(010)-oriented SrAu2SnS4 surface [I222, orthorhombic], 7.6 Å slab by GGA-PBEsol -> ionization potential 5.67 eV
Pt2Al3 [P-3m1, trigonal], neutral Pt on the Al site (11-fold site), Pt-rich case, periodic cell with 45 atoms by vdW-DF2 -> formation energy -0.53 eV
Nb4N5 [I4/m, tetragonal], N-site P (5-fold site), 1 in every 20 substituted by AM05 -> density of states within about 0.4 eV of the Fermi level 0.264 states/eV per atom
Nb5Cr4Fe [P4/mmm, tetragonal] by GGA-PBEsol -> lowest optical phonon at the zone centre (negative if imaginary) 46.70 cm⁻¹
Rh3Al4 [R-3m, rhombohedral], neutral Al vacancy defect (13-fold site), Rh-rich case, periodic cell with 28 atoms by GGA-PBEsol -> formation energy 1.79 eV
Hf4Cr3C2N5 [R3m, rhombohedral], Hf-site Zr (site 3 of 4), dopant: Zr, 25% by GGA-PBEsol -> density of states within about 0.4 eV of the Fermi level 0.398 states/eV per atom, spin polarisation near the Fermi level 20.94 %, net spin moment of the cell 5.52 μB, largest spin moment on one atom 1.899 μB
Ir2RhAl8, slab cut parallel to the (001) plane, ~11 Å thick, indexed on the ordered crystal's axes by HSEsol -> calculated band gap 0.00 eV
CrB-type NiB by vdW-DF-cx+U -> density of states within about 0.4 eV of the Fermi level 0.262 states/eV per atom
SrBiFeTiO6 [R3, rhombohedral] by GGA-PBEsol (remark: not the ground state) -> largest spin moment on one atom 3.812 μB
ordered Cd0.2Zn0.8S0.4Se0.6 [Imm2, orthorhombic] by GGA-PBEsol -> volume 22.1 Å³ per atom
Hf4ZrAl [P-6] by PET-OMAD-S (machine-learned potential) -> formation energy -0.13 eV per atom
Na5InS4 [P2_1/m, monoclinic] by GGA-PBEsol -> calculated band gap 1.98 eV